Simulation summary

compound & symmetry & system & theory & result & lab value \\
\hline
AgSbTe & C2/m & - & DFT-r2SCAN & lattice constant a 8.034 Å; lattice constant b 4.599 Å; lattice constant c 9.426 Å; density 6.813 g/cm³; mean distance to the nearest neighbour 2.801 Å; β of the conventional cell 90.56 ° & - \\
BaCa3Al8 & P3m1 & - & DFT-r2SCAN & lattice constant a 5.765 Å; lattice constant c 9.342 Å; density 2.923 g/cm³; mean distance to the nearest neighbour 2.996 Å & - \\
MgNa$_2$Se$_4$Zr & P2/m & +0.5% biaxial strain in the (010) plane & DFT-r2SCAN & lattice constant a 6.854 Å; lattice constant b 3.926 Å; lattice constant c 7.271 Å; density 4.265 g/cm³; mean distance to the nearest neighbour 2.775 Å; shortest distance from Se to its first shell of neighbours 2.694 Å & - \\
As$_2$O$_8$SrZr & C2/m & - & DFT-r2SCAN & lattice constant a 8.452 Å; lattice constant b 5.604 Å; lattice constant c 7.600 Å; density 4.216 g/cm³; mean distance to the nearest neighbour 1.782 Å; β of the conventional cell 92.16 ° & - \\
ilmenite-type O$_3$TiZn & - & +2.25% uniaxial strain along [0001] & DFT-r2SCAN & lattice constant a 5.047 Å; lattice constant c 14.19 Å; density 5.134 g/cm³; mean distance to the nearest neighbour 1.901 Å; shortest distance from Ti to its first shell of neighbours 1.869 Å; longest distance from Ti to its first shell of neighbours 2.097 Å & unstrained O3TiZn (R-3): density = 5.12 g/cm³ (298 K); unstrained O3TiZn (ilmenite, R-3): a = 5.08, c = 13.933 Å \\
Al2Sn2Se3S & Fmm2 & -3% uniaxial strain along [010] & DFT-r2SCAN & lattice constant a 6.224 Å; lattice constant b 10.84 Å; lattice constant c 12.08 Å; density 4.567 g/cm³; mean distance to the nearest neighbour 2.491 Å; shortest distance from Se to its first shell of neighbours 2.403 Å & - \\
HgZn3Se4 & P-43m & - & DFT-HSE06 & lattice constant a 5.818 Å; density 6.009 g/cm³; mean distance to the nearest neighbour 2.502 Å & - \\
GeSiTi$_2$Y$_2$ & P4mm & - & DFT-r2SCAN & lattice constant a 4.051 Å; lattice constant c 7.603 Å; density 4.981 g/cm³; mean distance to the nearest neighbour 2.795 Å & - \\